Computed values

Within HSE06+D3(BJ), In4 S1 Se5 (No. 8) (uniaxial strain ε = -2.4% along [010]) is found to have a calculated band gap of 1.1 eV.